Computed values

Calculations on a C atom (bonded to 3 H and N; one of 8 alike) of intact adsorbed Hf(NMe2)4 on hydroxylated (001) surface of monoclinic HfO2 with 7.6 bridging OH groups per nm² (coverage 0.95 per nm²) with r2SCAN+rVV10 (remark: at best metastable, as a reacted form is lower) yield a d_min(C–H) of 1.09 angstrom, a max. C-H bond distance of 1.10 angstrom, a carbon–nitrogen bond length of 1.45 angstrom and a height along the surface normal, measured from the adsorbate-free slab's topmost heavy atom of 3.1 angstrom.
With r2SCAN+rVV10, we obtain for a C atom (bonded to 3 H and C; C-C 1.52 Å) of intact adsorbed Ru(EtCp)2 on Mo(110) (clean surface) (coverage 0.89 per nm²) (remark: partly dissociated, with a bond stretched by over 18%) a d_min(C–H) of 1.09 angstrom, a max. C-H bond distance of 1.10 angstrom and a height along the surface normal, measured from the adsorbate-free slab's topmost heavy atom of 3.7 angstrom.
With r2SCAN+rVV10, we obtain for a C atom (in C6H18N3Ti; bonded to 3 H and N; C-N 1.47 Å; one of 5 alike) of the adsorbed product of the step Ti(NMe2)4 → Ti(NMe2)3* + NMe2* on bare AlN(10-10) surface (coverage 1.08 per nm²) (remark: the product may have lower forms) a d_min(C–H) of 1.09 angstrom, a max. C-H bond distance of 1.10 angstrom and a height along the surface normal, measured from the adsorbate-free slab's topmost heavy atom of 2.5 angstrom.
With r2SCAN+rVV10, we obtain for a C atom (in C2H7Si; bonded to 3 H and Si; one of 2 alike) of reacted SiHMe3 (split into C2H7Si (on N and Si) and CH3 (on Si)) on bare (0001) β-Si3N4 (coverage 0.67 per nm²) (remark: the surface is metastable, as it has a lower form; other products may be lower) a d_min(C–H) of 1.09 angstrom, a max. C-H bond distance of 1.10 angstrom, a carbon–silicon bond length of 1.84 angstrom and a height along the surface normal, measured from the adsorbate-free slab's topmost heavy atom of 2.0 angstrom.
Calculations on a C atom (in C12H29N3Ta; bonded to 3 H and C; one of 7 alike) of the adsorbed product of the step O-H* + Ta(NtBu)(NEt2)3 → O-Ta(NtBu)(NEt2)2* + HNEt2 on hydroxylated hexagonal La2O3(0001), with 10.0 OH per nm² (coverage 0.83 per nm²) with r2SCAN+rVV10 (remark: one of several forms of this termination; the surface is metastable, as it has a lower form; the product may have lower forms) yield a d_min(C–H) of 1.09 angstrom, a max. C-H bond distance of 1.10 angstrom, a d(C–C) of 1.54 angstrom and a height along the surface normal, measured from the adsorbate-free slab's topmost heavy atom of 2.5 angstrom.
Calculations on a C atom (in C2H5; bonded to 3 H and C; one of 2 alike) of the adsorbed product of the step ZnEt* → Zn* + Et* (earlier: ZnEt2 dissociates at its bond to Et) on Pt(111) (clean surface) (coverage 0.94 per nm²) with r2SCAN+rVV10 (remark: the program warned about the relaxation's electronic state; the product may have lower forms) yield a d_min(C–H) of 1.09 angstrom, a max. C-H bond distance of 1.10 angstrom, a d(C–C) of 1.51 angstrom and a height along the surface normal, measured from the adsorbate-free slab's topmost heavy atom of 2.9 angstrom.
Calculations on a C atom (in C4H10Al; bonded to 3 H and C; one of 2 alike) of reacted AlEt3 (split into C4H11AlO (with OH from the slab, with no bond to the surface) and C2H5 (on Si)) on Si0.5Ge0.5(100) with OH and H coadsorbed at the Si and Ge sites, respectively, of every dimer, on alternate sides of the row (coverage 0.82 per nm²) with r2SCAN+rVV10 (remark: one random arrangement of the alloy; other products may be lower) yield a d_min(C–H) of 1.09 angstrom, a max. C-H bond distance of 1.10 angstrom, a d(C–C) of 1.54 angstrom and a height along the surface normal, measured from the adsorbate-free slab's topmost heavy atom of 2.2 angstrom.
With r2SCAN+rVV10, we obtain for a C atom (bonded to 3 H and C; one of 2 alike) of intact adsorbed acetylacetone (enol) on fluorinated wurtzite ZnO(10-10) (F coverage 11.9 nm⁻²) (coverage 0.75 per nm²) (remark: the surface is metastable, as it has a lower form; at best metastable, as a reacted form is lower; a bond of the surface opens) a d_min(C–H) of 1.09 angstrom, a max. C-H bond distance of 1.10 angstrom, a d(C–C) of 1.47 angstrom and a height along the surface normal, measured from the adsorbate-free slab's topmost heavy atom of 1.4 angstrom.